Calculated properties

We ran r²SCAN+rVV10 on a bilayer of α-In2Se3-type Al2Te3 (fourfold side down) on α-In2Se3-type Al2Te3 (fourfold side up) midway between AcBbA BcCaB and AcBbA CaAbC stacking (atomic planes listed from the bottom, A/B/C for anions and a/b/c for cations) (remark: not checked against measurements) and found that its relative energy (AcBbA BcCaB stacking taken as zero) is 17.06 meV per unit cell and its perpendicular distance between facing atomic planes of neighbouring layers is 3.751 Å.

We ran r2SCAN meta-GGA on a Cl<sub>i</sub> center in CuAl (C2/m, no. 12) (one Cu displaced off-site, unit-cell angle β = 125°) and found that its relaxation volume in a 240-site supercell is 23.0 Å3, its separation between the defect atom and its nearest Al neighbour is 2.24 Å and its Bader charge on the Cl point-defect atom is -1.13 e.

When CH3CHCHC(CH3)O adsorbed on Al-terminated NiAl(100) is calculated with rev-vdW-DF2 (remark: this method missed its lab check), the adsorption energy (negative values indicate binding) is -3.36 eV and the reaction energy to form it from the gases CH<sub>4</sub>, H<sub>2</sub>O and H<sub>2</sub> is 2.04 eV.

When W on Hf's site near the interface of monoclinic HfO2(001) on amorphous SiO2 (1.1 Å into monoclinic HfO<sub>2</sub> from interface 2, site bonded to 7 O) is calculated with HSE06 hybrid DFT (remark: one site in one model; this method missed its lab check), the isotropic W-183 hyperfine coupling constant of the atom with the largest spin density, charge state -3 is 34.4 MHz.

We ran r²SCAN on HSE06 geometries on the S<sub>O</sub>–Al<sub>Hf</sub> center in monoclinic HfO<sub>2</sub> (P2<sub>1</sub>/c, no. 14) (charge 0, spin 1/2, on the O site with 3 Hf at a mean 2.08 Å, about C1 symmetry, nucleus: Hf with 7 O at 2.08 to 2.24 Å and 1 S at 3.02 Å, 3.02 Å from the atom with the most spin) (remark: this charge is never the stable one; the isotropic part lacks core polarization) and found that its isotropic hyperfine coupling constant of ¹⁷⁷Hf is -11.8 MHz and its dipolar ¹⁷⁷Hf hyperfine coupling constant T (A∥ = a<sub>iso</sub> + 2T) is 0.33 MHz.

We ran RPBE//rev-vdW-DF2 on chlorine transfer to the surface (AlCl3* → AlCl2* + Cl*) on Al-terminated RuAl(100) with an initial Al adatom density of 14.9 nm⁻² (in-plane cell area 1.07 nm²) (remark: the layer is metastable) and found that its forward barrier E<sub>a</sub>,fwd, referenced to the adsorbed reactant is 0.27 eV and its E<sub>TS</sub> relative to the gas-phase reactant is -0.52 eV.

When the reaction cyclo[C(CH2CH3)CH2CH2CHCH]* → EtCpH* + H* on Al-terminated Ni2Al3(10-11) (EtCpH: 1-ethylcyclopentadiene) is calculated with optB88-vdW//rev-vdW-DF2 (remark: not checked against measurements), the reaction energy at infinite separation of the adsorbed species is 0.02 eV.

We ran HSE06 hybrid DFT on an Ir<sub>Al</sub> center in Al<sub>8</sub>SbAs<sub>7</sub> (F-43m, no. 216) (site 16e of an ordered alloy, neighbours 3×As and 1×Sb, ⟨d⟩ = 2.49 Å) (remark: spin-orbit coupling matters here, and is left out; less sure for a partly filled d or f shell) and found that its (+1/0) donor level above the valence band is 0.62 eV, its (+1/0) donor level below the conduction band is 1.05 eV, its (0/−1) acceptor level above the valence band is 1.28 eV and its (0/−1) acceptor level below the conduction band is 0.39 eV.

When a regular O atom near the interface of SiO2 on Si0.75Ge0.25(001) strained to Si (0.5 Å into the amorphous SiO2 from interface 1, total charge +1, reaction: H in a bond of the channel → H on the interface's O) is calculated with r2SCAN meta-GGA (remark: one path at one site in one model; the reactants have a lower arrangement; only H's modes are counted; not checked against measurements), the ΔE<sub>ZPE</sub>‡ (forward, H) is -0.072 eV, the zero-point energy contribution to the forward reaction barrier for deuterium is -0.051 eV, the ZPVE correction to the reverse reaction barrier with H is -0.179 eV, the ΔE<sub>ZPE</sub>,rev (D) is -0.126 eV, the reaction-energy shift from zero-point motion for ¹H is 0.107 eV and the ZPE correction to the reaction energy (D) is 0.076 eV.

When a surface Si atom (bonded to Si and 2 Ge, and to O of the adsorbate; 4.6 Å below the adsorbate-free surface's top heavy atom) beside reacted O3 (split into 2 × O (on Si) and O (on Ge and Si)) on Si<sub>0.5</sub>Ge<sub>0.5</sub>(100)-2×1 with 1 ML of Cl (one on every dimer atom) (surface coverage 0.82 nm⁻²) is calculated with r²SCAN+rVV10 (remark: one random arrangement of the alloy; other products may be lower), the Si–Si bond length is 2.32 Å, the shortest Si-Ge bond distance is 2.39 Å, the longest Si–Ge bond length is 2.41 Å and the Si(surface)-O(adsorbate) bond distance is 1.64 Å.

We ran PBEsol with a finer k-mesh on r²SCAN+rVV10 geometries on a shorted capacitor of wurtzite AlN (0001) on Pt(111) and under Ti-ended TiN(111) (8 cation planes thick, fcc Pt and rock-salt TiN strained to fit the film, abrupt single-domain model, at the top electrode) (remark: the same calculation in r2SCAN+rVV10 missed its lab check; an electrode reconstructed; includes any change in the interface's bonding) and found that its Δφ<sub>Bn</sub> on switching P from pointing toward the electrode to pointing away from it is -0.34 eV.

We ran TASK on O_i point defect near the interface of a-Al<sub>2</sub>O<sub>3</sub> on a-In<sub>3</sub>GaZn<sub>2</sub>O<sub>8</sub> (depth of 1.3 Å in amorphous Al<sub>2</sub>O<sub>3</sub> from interface 1, 2 O neighbor(s) in charge state +2, 3 Al neighbor(s) in charge state -2) (remark: one site in one model; a metastable level in HSE06; the glass itself may hold the carrier; the defect moves or rebonds away from this site; its depth differs with its charge; the same calculation in HSE06 missed its lab check) and found that its (-1/-2) charge transition level above the VBM of amorphous In<sub>3</sub>GaZn<sub>2</sub>O<sub>8</sub> is 0.41 eV.

We ran HSE06 on r²SCAN geometries on an interstitial Ag atom in phosphosilicate glass with P/Si ratio 1/8 (cell average, taking the minimum-energy configuration from each cell) (remark: not checked against measurements; the glass is a bond-switching model) and found that its (+1/−1) transition level above the valence band is 5.03 eV.

When interstitial F in NbC (Fm-3m) (most stable site, F taken from HF with release of H2) is calculated with r²SCAN+rVV10 on rescaled r²SCAN geometries (remark: not checked against measurements; the defect's cell may have distorted, which slightly raises its energy), the energy of solution ΔE<sub>sol</sub> (ZPE not included) is 4.07 eV and the solution energy including r2SCAN zero-point energy is 4.01 eV.

When the W<sub>Hf</sub>–C<sub>O</sub> center in HfZrO<sub>4</sub> (Pc, no. 7) (polar orthorhombic phase, Hf and Zr in alternate (001) planes, charge +1, spin 1/2, on the O site with 2 Hf and 1 Zr at a mean 2.11 Å, about C1 symmetry, nucleus: Zr with 6 O at 2.03 to 2.26 Å and 1 C at 2.36 Å, 2.36 Å from the atom with the most spin) is calculated with DD-PBE0 on HSE06 geometries (remark: this charge is never the stable one), the site spin magnetisation (Voronoi-cell integration) is -0.002 electrons.

When the W_4 cluster on α-cristobalite SiO<sub>2</sub>(101) (2.4 OSiMe3/nm², 2.4 OH/nm²) (most stable structure that is 3D or stands on the surface) is calculated with r²SCAN+rVV10 (remark: may include a change of the surface itself; an atom lies within the surface), the min. d(W–W), intracluster is 2.28 Å, the minimum distance to surface H atoms is 2.23 Å, the total Bader charge of the cluster is 0.31 e, the net spin magnetization of the cluster by Hirshfeld partitioning is 0.2 Bohr magnetons and the adhesion energy of the cluster to the support, without cluster relaxation energy (positive = attractive) is 2.37 eV.

We ran r2SCAN meta-GGA on a Ga atom (bonded to 5 O; 2.99 Å from the defect) at interstitial H (charge -1; as a hydroxyl; nearest metals Ga at 2.4 Å, Zn at 2.6 Å, In at 2.8 Å, Ga at 3.0 Å and Ga at 3.1 Å) in amorphous In-Ga-Zn oxide (In:Ga:Zn = 2:3:1) (remark: not checked against measurements; a learned potential made the glass; metals trap two of the electrons, and in HSE06 such forms are almost never as stable as charge +1; includes a lasting rearrangement of the glass; without the cell's charged background, about 0.2 eV higher per unit of positive charge; with the core hole its sign may differ) and found that its initial-state ΔBE(Ga 1s) vs. the Ga mean in the defect-free film is -0.07 eV and its Ga 1s BE shift (initial state only, same atom, defective minus pristine) is 0.00 eV.

We ran LAK on r²SCAN geometries on AlP (F-43m) with Sn on 3.12% of the Al sites (7.6×10²⁰ cm⁻³) (periodic array of neutral dopants, at the undoped r2SCAN lattice, no spin-orbit coupling) (remark: the same calculation in HSE06 missed its lab check) and found that its Fermi level position with respect to the valence band edge (E<sub>F</sub> − E<sub>v</sub>) is 2.683 eV, its electron conductivity effective mass is 0.480 m0 and its unscreened Drude plasma energy is 1.48 eV.

When the band of the antisymmetric deformation of CH3 bonded to three Ru (2 modes per cell) at the reacting site after the step GaMe3 → GaMe2* + Me* on adsorbate-free Ru(0001) (supercell cross-section 1.0 nm²) is calculated with r²SCAN+rVV10 (remark: not checked against measurements; the product may have lower forms), the out-of-plane IR intensity per cell is 0.0 km/mol.

We ran r²SCAN-D4//ωB97X-D3(BJ) on the reactant adduct in the vapor-phase ligand-exchange step RhCl(PF3)2 + Al(C2H5)3 → Rh(C2H5)(PF3)2 + Al(C2H5)2Cl (spin singlet) (remark: not checked against measurements) and found that its enthalpy at 298 K with respect to the infinitely separated reactants is -151.1 kJ mol⁻¹.

When the V<sub>O</sub>–S<sub>O</sub> center in argutite (GeO<sub>2</sub>) (minimum-energy geometry along the jump path) is calculated with DFT (PBEsol) (remark: a rival form or path lies close; not checked against measurements), the lowest eigenvalue of the elastic dipole tensor in charge state 0 (positive for lattice expansion) is 6.3 eV, the second-largest principal component of the elastic dipole tensor for charge state 0 (positive if the defect expands the lattice) is 16.1 eV and the P<sub>1</sub> in the 0 charge state (elastic dipole principal values ordered P<sub>1</sub> ≥ P<sub>2</sub> ≥ P<sub>3</sub>, positive for dilatation of the crystal) is 18.3 eV.

When the reaction O2* → 2 O* on Rh(211) precovered with 1.7 (MeCp) per nm² (1.78 nm² cell) is calculated with harmonic transition-state theory on optB88-vdW//rev-vdW-DF2 (remark: the same calculation in rev-vdW-DF2 missed its lab check on clean surfaces' barriers; the layer rearranges into a lower form than its reference; it may split as it lands; the layer has a lower arrangement that the search missed; counts from the reactant's rearranged layer; the top may be too high, as its layer is in a higher form than the reactant's), the decadic logarithm of the forward rate coefficient in s⁻¹ at 200 °C is 11.5, the decadic logarithm of the forward rate coefficient in s⁻¹ at 300 °C is 11.8 and the decadic logarithm of the forward rate coefficient in s⁻¹ at 400 °C is 12.0.

We ran G0W0@ωB97X-D3(BJ)//ωB97X-D3(BJ) on gaseous S(NEtMe)2 (name: bis(ethylmethylamido)sulfur) and found that its BE of occupied level 1 (levels counted from the highest, degeneracies grouped) is 8.3 eV, its BE of occupied level 2 (levels counted from the highest, degeneracies grouped) is 8.6 eV, its BE of occupied level 3 (levels counted from the highest, degeneracies grouped) is 9.4 eV, its BE of occupied level 4 (levels counted from the highest, degeneracies grouped) is 11.7 eV, its BE of occupied level 5 (levels counted from the highest, degeneracies grouped) is 12.6 eV and its BE of occupied level 6 (levels counted from the highest, degeneracies grouped) is 12.9 eV.

When gaseous Mo(N(CH3)2)3(CH3) is calculated with PW6B95-D3(BJ)//ωB97X-D3(BJ) (remark: a ground state's spin is unsure), the triplet energy relative to the singlet state is 4.6 kJ mol⁻¹.